First-principles data

2H-WS2 (P63/mmc), Nb on W's site next to a vacancy of W by DFT-HSE06 (remark: shallow levels aren't counted) => highest stable charge -1 e
hafnium zirconate (Pc), pair made of a substitutional F impurity at the O site and a substitutional La impurity at the Hf site, alloy in an ordered configuration by DFT-HSE06 (remark: the host may rearrange around F_O–La_Hf(+2); shallow levels aren't counted) => highest stable charge 2 e
α-quartz silicon(IV) oxide, pair made of a substitutional C impurity at the Si site and a substitutional Hf impurity at the Si site by DFT-HSE06 (remark: C_Si–Hf_Si can rearrange into a lower defect; shallow levels aren't counted) => highest stable charge 1 e
4H-carborundum (P6<sub>3</sub>mc), pair made of a substitutional Ge impurity at the Si site and a C self-interstitial by DFT-HSE06 (remark: shallow levels aren't counted) => highest stable charge 2 e, lowest stable charge -2 e
zinc-blende ZnSe (F-43m), Li on Zn's site next to a vacancy of Se by DFT-HSE06 (remark: shallow levels aren't counted) => highest stable charge 1 e, lowest stable charge -1 e
2H-tungsten(IV) selenide, pair made of a substitutional P impurity at the Se site and a vacant W site by DFT-HSE06 (remark: P_Se–v_W(+1) can rearrange into a lower defect; P_Se–v_W can rearrange into a lower defect; shallow levels aren't counted) => highest stable charge 1 e
germanium, Ga-vacancy complex by DFT-HSE06 (remark: shallow levels aren't counted) => highest stable charge 0 e, lowest stable charge -3 e
baddeleyite-type hafnium dioxide, substitutional Mg impurity at the Hf site by DFT-HSE06 (remark: the host may rearrange around Mg_Hf(+2); shallow levels aren't counted) => highest stable charge 2 e
α-Al2O3 (R-3c), Zn on Al's site next to a vacancy of O by DFT-HSE06 (remark: shallow levels aren't counted) => highest stable charge 2 e, lowest stable charge -1 e
aluminium nitride, pair made of a substitutional Hf impurity at the Al site and a substitutional Zr impurity at the Al site by DFT-HSE06 (remark: shallow levels aren't counted) => highest stable charge 2 e, lowest stable charge -1 e
gallium mononitride, pair made of a substitutional Li impurity at the Ga site and F in an interstitial position by DFT-HSE06 (remark: Li_Ga–F_i(+1) can rearrange into a lower defect; Li_Ga–F_i can rearrange into a lower defect; shallow levels aren't counted) => highest stable charge 1 e
CuAu-type InGaAs<sub>2</sub>, pair made of a substitutional Te impurity at the As site and a vacant In site, alloy in an ordered configuration by DFT-HSE06 (remark: shallow levels aren't counted) => highest stable charge 0 e, lowest stable charge -2 e
disilicon dinitride oxide (Cmc2<sub>1</sub>), pair made of a N-on-O antisite and a N-on-O antisite by DFT-HSE06 (remark: shallow levels aren't counted) => highest stable charge 2 e, lowest stable charge -2 e
α-calcium difluoride, calcium divacancy by DFT-HSE06 (remark: the host may rearrange around v_Ca–v_Ca(0); shallow levels aren't counted) => highest stable charge 0 e
indium monophosphide, pair made of a substitutional S impurity at the P site and a vacant P site by DFT-HSE06 (remark: shallow levels aren't counted) => highest stable charge 2 e
gallium monoarsenide, pair made of a substitutional Cu impurity at the Ga site and a substitutional S impurity at the As site by DFT-HSE06 (remark: shallow levels aren't counted) => highest stable charge 0 e, lowest stable charge -1 e
cubic boron monoarsenide, vacant As site by DFT-HSE06 (remark: v_As(+1) can rearrange into a lower defect; shallow levels aren't counted) => highest stable charge 1 e
MgO (Fm-3m), Ga on Mg's site next to Ga on Mg's site by DFT-HSE06 (remark: shallow levels aren't counted) => highest stable charge 2 e, lowest stable charge -2 e
monoclinic zirconium oxide, pair made of a substitutional Mg impurity at the Zr site and a substitutional Nb impurity at the Zr site by DFT-HSE06 (remark: the host may rearrange around Mg_Zr–Nb_Zr(+2); shallow levels aren't counted) => highest stable charge 2 e
BN (F-43m), Si on B's site next to a vacancy of B by DFT-HSE06 (remark: shallow levels aren't counted) => highest stable charge 1 e, lowest stable charge -2 e
diamond (carbon), pair made of B on a lattice site and B on a lattice site by DFT-HSE06 (remark: shallow levels aren't counted) => highest stable charge 0 e, lowest stable charge -2 e
β-Ga2O3 (C2/m), S on O's site next to a vacancy of Ga by DFT-HSE06 (remark: S_O–v_Ga(+5) may not be converged; S_O–v_Ga can rearrange into a lower defect; shallow levels aren't counted) => highest stable charge 5 e
zinc-blende SiGe, pair made of a substitutional As impurity at the Si site and a substitutional As impurity at the Si site, alloy in an ordered configuration by DFT-HSE06 (remark: As_Si–As_Si(+2) can rearrange into a lower defect; As_Si–As_Si can rearrange into a lower defect; shallow levels aren't counted) => highest stable charge 2 e
zinc-blende ZnS, pair made of a substitutional Al impurity at the Zn site and a substitutional Al impurity at the Zn site by DFT-HSE06 (remark: shallow levels aren't counted) => highest stable charge 2 e, lowest stable charge 0 e